Task: estimate the PBEsol result for Ca2LaBiO6 (space group R-3).
Answer: B_0 111 GPa